Computed values

Ti₂RuAu in P4/mmm, #123, (110)-oriented surface, film 8.6 angstroms in thickness / DFT-PBEsol / density of states within about 0.2 eV of the Fermi energy 0.955 states/eV per atom
NbNi in P4/mmm, (110) surface, 9.6 Å film / HISS+SOC / density of states within about 0.2 eV of the Fermi energy 0.681 states/eV per atom
MoCoNi₂Si₅ in Imm2, #44, (100)-oriented surface, film 3.8 angstroms in thickness / DFT-HSE06 / density of states within about 0.2 eV of the Fermi energy 0.476 states/eV per atom
Nb₇Fe₆ mu phase, (101̄1)-oriented surface, film 4.2 angstroms in thickness / r2SCAN+rVV10 / density of states within about 0.2 eV of the Fermi energy 1.092 states/eV per atom / spin polarisation near the Fermi level -12.59 % / maximum spin magnetic moment on a single atom 2.965 μ_B
PdCu₂ in I4/mmm, #139, (001)-oriented surface, film 13.4 angstroms in thickness / DFT-PBEsol / density of states within about 0.2 eV of the Fermi energy 0.336 states/eV per atom
Zr₅RuFe₄ in P4/mmm, #123, (110)-oriented surface, film 6.7 angstroms in thickness / DFT-PBEsol / density of states within about 0.2 eV of the Fermi energy 1.250 states/eV per atom / spin polarisation near the Fermi level -42.14 % / maximum spin magnetic moment on a single atom 1.365 μ_B
Pd₃Ag₂Sn in Cmmm, #65, (010)-oriented surface, film 18.4 angstroms in thickness / DFT-r2SCAN / density of states within about 0.2 eV of the Fermi energy 0.254 states/eV per atom
Ag₂SnSe₃ in Imm2, #44, (010)-oriented surface, film 18.9 angstroms in thickness / DFT-PBEsol / density of states within about 0.2 eV of the Fermi energy 0.095 states/eV per atom
Ti4RuFe3 in P4/mmm, (110) surface, 4.2 Å film / DFT-r2SCAN / density of states within about 0.2 eV of the Fermi energy 1.142 states/eV per atom
In₂Te, (110) surface slab, ca. 12 Å thick / DFT (LDA) / density of states within about 0.2 eV of the Fermi energy 0.369 states/eV per atom
WCr in Pm-3m, (110) surface, 10.6 Å film / v2-sregTM / density of states within about 0.2 eV of the Fermi energy 0.841 states/eV per atom
Mg₃Ir₂CuIn₃ in P6̄2m, #189, (101̄0)-oriented surface, film 19.8 angstroms in thickness / HSEsol (remark: doubtful) / density of states within about 0.2 eV of the Fermi energy 0.350 states/eV per atom